Formula	Space group	System	Theory	Remark	Result
zircon (ZrSiO$_4$)	-	pair made of Zr-site La and Zr-site La, charge -1, spin 1/2, about Cs symmetry, nucleus: O with 1 Si at 1.60 Å and 2 La at 2.32 to 2.38 Å, 2.9 Å from the atom with the most spin	PBEsol on HSE06 geometries	-	isotropic part of the ¹⁷O hyperfine tensor -7.69 MHz; ¹⁷O anisotropic HFCC A$_{aniso}$ (A∥ = A$_{iso}$ + 2A_aniso) -20.1 MHz; C$_Q$(¹⁷O) 2.38 MHz; atomic spin population (Voronoi partitioning) 0.129 electrons
alpha-quartz germanium dioxide	-	pair made of Ge-site Y and Ge-site Y, charge -1, spin 1/2, about C1 symmetry, nucleus: O with 2 Ge at 1.73 to 1.80 Å, 2.53 Å from the atom with the most spin	hybrid DFT (HSE06)	this charge is never the stable one	isotropic part of the ¹⁷O hyperfine tensor 4.34 MHz; ¹⁷O anisotropic HFCC A$_{aniso}$ (A∥ = A$_{iso}$ + 2A_aniso) -8.84 MHz; C$_Q$(¹⁷O) -7.40 MHz; asymmetry of the EFG tensor 0.57; atomic spin population (Voronoi partitioning) 0.044 electrons; p-orbital spin population in the atom's PAW sphere 0.041 electrons
polar orthorhombic hafnium oxide	No. 29	pair made of O-site F and O-site F, charge +1, spin 1/2, on the O site with 3 Hf at a mean 2.10 Å and the O site with 3 Hf at a mean 2.10 Å, about C1 symmetry, nucleus: O with 4 Hf at 2.12 to 2.22 Å, 2.12 Å from the atom with the most spin	DD-PBE0 on HSE06 geometries	this charge is never the stable one; the electron may be partly the host's own	isotropic part of the ¹⁷O hyperfine tensor -9.89 MHz; ¹⁷O anisotropic HFCC A$_{aniso}$ (A∥ = A$_{iso}$ + 2A_aniso) -7.75 MHz; C$_Q$(¹⁷O) 0.90 MHz; atomic spin population (Voronoi partitioning) 0.098 electrons
α-quartz silica	-	pair made of Si-site Zr and O-site F, charge 0, spin 1/2, about C1 symmetry, nucleus: O with 2 Si at 1.62 Å, 3.36 Å from the atom with the most spin	hybrid DFT (HSE06)	this charge is never the stable one	isotropic part of the ¹⁷O hyperfine tensor -104 MHz; ¹⁷O anisotropic HFCC A$_{aniso}$ (A∥ = A$_{iso}$ + 2A_aniso) -4.71 MHz; C$_Q$(¹⁷O) -5.64 MHz; asymmetry of the EFG tensor 0.15; atomic spin population (Voronoi partitioning) 0.070 electrons; l = 0 projected spin population in the atom's PAW sphere 0.011 electrons
MgO	Fm-3m	B on Mg's site next to a vacancy of O, charge +2, spin 1/2, about Cs symmetry, nucleus: O with 6 Mg at 2.07 to 2.15 Å, 3.69 Å from the atom with the most spin	r2SCAN on HSE06 geometries	in a test radical the isotropic part was over 25% off the all-electron value	isotropic part of the ¹⁷O hyperfine tensor -19.3 MHz; ¹⁷O anisotropic HFCC A$_{aniso}$ (A∥ = A$_{iso}$ + 2A_aniso) -3.20 MHz
rutile titanium dioxide	-	Ti-site Co, charge +1, spin 1, about C1 symmetry, nucleus: O with 3 Ti at 1.94 to 1.98 Å, 2.83 Å from the atom with the most spin	PBEsol on HSE06 geometries	this charge is never the stable one	isotropic part of the ¹⁷O hyperfine tensor -0.54 MHz; ¹⁷O anisotropic HFCC A$_{aniso}$ (A∥ = A$_{iso}$ + 2A_aniso) -1.08 MHz; C$_Q$(¹⁷O) 1.10 MHz; atomic spin population (Voronoi partitioning) 0.012 electrons
HfZrO4	Pc	Ta on Hf's site, polar orthorhombic phase, Hf and Zr in alternate (001) planes, charge 0, spin 1/2, about C1 symmetry, nucleus: O with 1 Hf at 2.12 Å, 2 Zr at 2.15 to 2.24 Å and 1 Ta at 2.23 Å, 2.23 Å from the atom with the most spin	hybrid DFT (HSE06)	-	isotropic part of the ¹⁷O hyperfine tensor 0.24 MHz; ¹⁷O anisotropic HFCC A$_{aniso}$ (A∥ = A$_{iso}$ + 2A_aniso) -3.26 MHz; C$_Q$(¹⁷O) 0.70 MHz; asymmetry of the EFG tensor 0.69; atomic spin population (Voronoi partitioning) 0.033 electrons; p-orbital spin population in the atom's PAW sphere 0.007 electrons
hexagonal lanthanum oxide	No. 164	pair made of La-site Y and La-site Hf, charge 0, spin 1/2, about C1 symmetry, nucleus: O with 1 Y at 2.22 Å and 3 La at 2.34 to 2.38 Å, 4.45 Å from the atom with the most spin, mean of 2 alike	hybrid DFT (HSE06)	-	isotropic part of the ¹⁷O hyperfine tensor -3.18 MHz; ¹⁷O anisotropic HFCC A$_{aniso}$ (A∥ = A$_{iso}$ + 2A_aniso) -3.78 MHz; C$_Q$(¹⁷O) 0.68 MHz; asymmetry of the EFG tensor 0.17; atomic spin population (Voronoi partitioning) 0.065 electrons; p-orbital spin population in the atom's PAW sphere 0.015 electrons